compound & symmetry & system & theory & remark & substitution energy [eV] \\
\hline
monoclinic Ba$_{4}$Au$_{2}$AsP & P2/m, #10 & S-on-P substitution, substitution level 1/4 & AM05 & doubtful: it includes the strain energy of another functional's geometry & -2.1 \\
LaScBi2O6 & R3 & substitutional tin impurity at the bismuth site (site 2 of 2), 1 in every 6 substituted & HSE06 hybrid DFT & doubtful: it includes the strain energy of another functional's geometry & 0.1 \\
trigonal Pd$_{2}$Ge & P31m, #157 & Sb-on-Ge substitution (site 2 of 2), substitution level 1/9 & r2SCAN+D3(BJ) & - & 0.2 \\
cubic Ti$_{3}$Pt & Pm$\bar{3}$n, #223 & Co-on-Pt substitution, substitution level 1/8 & r2SCAN meta-GGA & - & 2.6 \\
In2Al6As3Sb5 & R3m & Si substituting for Sb (site 5 of 5), 1 in 15 & r2SCAN meta-GGA & - & 1.2 \\
monoclinic Ag$_{2}$AlTe$_{3}$ & Cc, #9 & Sb-on-Te substitution (site 3 of 3), substitution level 1/18 & r2SCAN+SOC & doubtful: it includes the strain energy of another functional's geometry & 0.9 \\
orthorhombic CuCoGaO$_{4}$ & Imma, #74 & Mn-on-Co substitution, substitution level 1/4 & r2SCAN+rVV10 & not the ground state; doubtful & -1.8 \\
orthorhombic ordered Ga$_{0.8}$Al$_{0.2}$Sb & F222, #22 & Si-on-Sb substitution (site 3 of 3), substitution level 1/15 & r2SCAN meta-GGA & - & 0.6 \\
cubic Cu & Fm$\bar{3}$m, #225 & Rh substitutional, substitution level 1/27 & PET-OMat-S (machine-learned potential) & - & 0.0 \\
rhombohedral Li$_{2}$NiO$_{6}$I & R3, #146 & Cu-on-Ni substitution, substitution level 1/4 & DFT-LDA & doubtful: it includes the strain energy of another functional's geometry & 1.2 \\
hexagonal Ti$_{2}$Sn & P6$_{3}$/mmc, #194 & Hf-on-Ti substitution (14-fold site), substitution level 1/24 & vdW-DF2 & doubtful: it includes the strain energy of another functional's geometry & 0.1 \\
monoclinic In$_{2}$GaAl$_{3}$P$_{6}$ & Pm, #6 & Sn-on-In substitution (site 2 of 2), substitution level 1/4 & rev-vdW-DF2 & doubtful: it includes the strain energy of another functional's geometry & 1.1 \\
tetragonal TiWCo$_{3}$Al$_{3}$ & P$\bar{4}$m2, #115 & Hf-on-W substitution, substitution level 1/4 & r2SCAN meta-GGA & - & -0.6 \\
C49 TiSi$_{2}$ & Cmcm, #63 & Cd-on-Si substitution (12-fold site), substitution level 1/20 & r2SCAN-L & doubtful: it includes the strain energy of another functional's geometry & 1.4 \\
rhombohedral Hf$_{2}$GaC & R3m, #160 & Sn-on-Ga substitution, substitution level 1/7 & BEEF-vdW & doubtful & -0.1 \\
monoclinic Li$_{2}$ZnGeSe$_{4}$ & Pc, #7 & Pb-on-Li substitution (site 1 of 2), substitution level 1/8 & vdW-DF3-opt1 & doubtful: it includes the strain energy of another functional's geometry & 2.5 \\
tetragonal Y$_{2}$Sb & I4/mmm, #139 & Ge-on-Sb substitution, substitution level 1/10 & r2SCAN+D3(BJ)-ATM+SOC & doubtful: it includes the strain energy of another functional's geometry & 0.7 \\
hexagonal Zr$_{4}$ZnGaC$_{2}$ & P$\bar{6}$m2, #187 & Ta-on-Zr substitution (site 1 of 2), substitution level 1/16 & r2SCAN meta-GGA & - & 0.1 \\
A15 V$_{3}$Pd & Pm$\bar{3}$n, #223 & Mo-on-vanadium substitution, substitution level 1/24 & r2SCAN meta-GGA & - & 0.4 \\
tetragonal Y$_{4}$SiGeS$_{2}$ & I$\bar{4}$m2, #119 & Bi-on-Ge substitution, substitution level 1/4 & PET-MAD-S 1.6 (machine-learned potential) & - & 0.2 \\
hexagonal Cu$_{3}$Sn & P6$_{3}$/mmc, #194 & In-on-Cu substitution, substitution level 1/18 & r2SCAN+SOC & doubtful: it includes the strain energy of another functional's geometry & 1.0 \\
orthorhombic Pt$_{2}$Cu$_{5}$Zn & Pbam, #55 & Mn-on-Cu substitution (site 3 of 3), substitution level 1/20 & HSE06 hybrid DFT & doubtful: it includes the strain energy of another functional's geometry & -0.5 \\
trigonal SnSb$_{11}$ & P3m1, #156 & Ga-on-Sn substitution, substitution level 1/4 & PET-OMat-S (machine-learned potential) & - & 0.2 \\
cubic VMo$_{3}$ & Fm$\bar{3}$m, #225 & Cr-on-vanadium substitution, substitution level 1/8 & r2SCAN meta-GGA & - & 0.9 \\